DFT results

Compound  Symmetry  Case  Theory  Remark  Result
4H-SiC  -  Na_C defect, 4H, Na_C(h), off-center and interstitial-plus-vacancy-like, charge +2, 1 unpaired electron, [Na_C] = 1e20 cm⁻³, free-carrier scattering not included, direction-averaged value  PBEsol (partly with r2SCAN force constants) + T-matrix and Boltzmann transport  the same calculation in r2SCAN missed its lab check on dopants that give free carriers; the defect's scattering is probably a little low; leaves out scattering by the defect's spin or reorientation; may not be converged in the phonon mesh; from a small supercell, whose images affect the defect strongly; rough, as a distortion around the defect is nearly unstable; sensitive to a small gap between the defect's levels  phonon thermal conductivity at room temperature with defect-induced force-constant changes but no mass difference 134 W/(m K)
BN  F-43m  interstitial Cl, charge +1, no free-carrier scattering, 1e20 defects/cm³  PBEsol (partly with r2SCAN force constants) + T-matrix and Boltzmann transport  the same calculation in r2SCAN missed its lab check on dopants that give free carriers; the defect's scattering is probably a little low; may not be converged in the phonon mesh; from a small supercell, whose images affect the defect strongly; rough, as an atom is too loosely held to be harmonic; rough, as its distortion may be an artifact of one k-point  phonon thermal conductivity at room temperature including only the defect's force-constant perturbation and not its mass 262 W/(m K)
wurtzite GaN  P63mc  Co on Ga's site, charge +2, no free-carrier scattering, averaged over directions  r2SCAN + T-matrix and Boltzmann transport  this method missed its lab check on dopants that give free carriers; the defect's scattering is probably a little low; the change in the bonds probably reaches beyond the atoms calculated  lattice thermal conductivity at room temperature for a defect concentration of 1 × 10¹⁷ cm⁻³ 240 W/(m K); phonon thermal conductivity at room temperature and a defect density of 1 × 10¹⁸ cm⁻³ 238 W/(m K); lattice thermal conductivity at room temperature for a defect concentration of 1 × 10¹⁹ cm⁻³ 222 W/(m K); 300 K lattice thermal conductivity at a defect density of 1E20 cm-3 161 W/(m K); lattice thermal conductivity at room temperature for a defect concentration of 1 × 10²¹ cm⁻³ 89.1 W/(m K)
zinc-blende GeSi  F-43m  Cd on Si's site, ordered model, charge -2, no free-carrier scattering  PBEsol (partly with r2SCAN force constants) + T-matrix and Boltzmann transport  the same calculation in r2SCAN missed its lab check on dopants that give free carriers; the real, disordered material conducts heat much less well  lattice thermal conductivity at room temperature for a defect concentration of 1 × 10¹⁷ cm⁻³ 107 W/(m K); phonon thermal conductivity at room temperature and a defect density of 1 × 10¹⁸ cm⁻³ 97.6 W/(m K); lattice thermal conductivity at room temperature for a defect concentration of 1 × 10¹⁹ cm⁻³ 73.6 W/(m K); 300 K lattice thermal conductivity at a defect density of 1E20 cm-3 37.9 W/(m K); lattice thermal conductivity at room temperature for a defect concentration of 1 × 10²¹ cm⁻³ 14.8 W/(m K)
wurtzite AlN  P6_3mc, no. 186  Pd_Al defect, direction-averaged, defect charge -3, carrier-phonon scattering not included  HSE06 (partly with r2SCAN force constants) + T-matrix and Boltzmann transport  the same calculation in r2SCAN missed its lab check on dopants that give free carriers; the defect's scattering is probably a little low; from a small supercell, whose images affect the defect strongly; rough, as an atom is too loosely held to be harmonic  lattice thermal conductivity at room temperature for a defect concentration of 1 × 10¹⁷ cm⁻³ 338 W/(m K); phonon thermal conductivity at room temperature and a defect density of 1 × 10¹⁸ cm⁻³ 324 W/(m K); lattice thermal conductivity at room temperature for a defect concentration of 1 × 10¹⁹ cm⁻³ 250 W/(m K); 300 K lattice thermal conductivity at a defect density of 1E20 cm-3 98.9 W/(m K); lattice thermal conductivity at room temperature for a defect concentration of 1 × 10²¹ cm⁻³ 23.3 W/(m K)
diamond-cubic Ge  Fd-3m, no. 227  Cr_Ge defect, charge state 0, 2 unpaired spins, defect concentration 1e20 cm⁻³  HSE06 (partly with r2SCAN force constants) + T-matrix and Boltzmann transport  the same calculation in r2SCAN missed its lab check; leaves out scattering by the defect's spin or reorientation; from a small supercell, whose images affect the defect strongly  lattice thermal conductivity at room temperature with defect scattering from the mass difference only 64.7 W/(m K); phonon thermal conductivity at room temperature with defect-induced force-constant changes but no mass difference 37.8 W/(m K)
C  Fd-3m, no. 227  Mo_C defect, +2 charge state, Mo displaced from the lattice site on relaxation, without phonon–carrier scattering  HSE06 (partly with r2SCAN force constants) + T-matrix and Boltzmann transport  the same calculation in r2SCAN missed its lab check on dopants that give free carriers; from a small supercell, whose images affect the defect strongly  lattice thermal conductivity at room temperature for a defect concentration of 1 × 10¹⁷ cm⁻³ 2570 W/(m K); phonon thermal conductivity at room temperature and a defect density of 1 × 10¹⁸ cm⁻³ 2320 W/(m K); lattice thermal conductivity at room temperature for a defect concentration of 1 × 10¹⁹ cm⁻³ 1410 W/(m K); 300 K lattice thermal conductivity at a defect density of 1E20 cm-3 448 W/(m K)
β-Ga2O3  C2/m  interstitial Ni, charge +2, 2 unpaired electrons, no free-carrier scattering, 1e20 defects/cm³, averaged over directions  r2SCAN + T-matrix and Boltzmann transport  this method missed its lab check on dopants that give free carriers; the defect's scattering is probably a little low; leaves out scattering by the defect's spin or reorientation  phonon thermal conductivity at room temperature including only the defect's force-constant perturbation and not its mass 14.2 W/(m K)
ZnInGaO4  R3m  Ti on Ga's site, ordered model, charge +1, no free-carrier scattering, 1e20 defects/cm³  r2SCAN + T-matrix and Boltzmann transport  this method missed its lab check on dopants that give free carriers; the defect's scattering is probably a little low; the real, disordered material conducts heat much less well  c-axis lattice thermal conductivity κL at room temperature 16.9 W/(m K)
alpha-Al2O3  R-3c, no. 167  C_O defect, neutral charge state, spin moment 2 μB, orientationally averaged  r2SCAN + T-matrix and Boltzmann transport  this method missed its lab check; leaves out scattering by the defect's spin or reorientation  lattice thermal conductivity at room temperature for a defect concentration of 1 × 10¹⁷ cm⁻³ 39.5 W/(m K); phonon thermal conductivity at room temperature and a defect density of 1 × 10¹⁸ cm⁻³ 39.5 W/(m K); lattice thermal conductivity at room temperature for a defect concentration of 1 × 10¹⁹ cm⁻³ 39.2 W/(m K); 300 K lattice thermal conductivity at a defect density of 1E20 cm-3 37.0 W/(m K); lattice thermal conductivity at room temperature for a defect concentration of 1 × 10²¹ cm⁻³ 27.6 W/(m K)
zinc-blende AlP  F-43m  La on Al's site, neutral, 1e20 defects/cm³  PBEsol (partly with r2SCAN force constants) + T-matrix and Boltzmann transport  the same calculation in r2SCAN missed its lab check; from a small supercell, whose images affect the defect strongly  lattice thermal conductivity at room temperature with defect scattering from the mass difference only 37.1 W/(m K); phonon thermal conductivity at room temperature with defect-induced force-constant changes but no mass difference 34.5 W/(m K)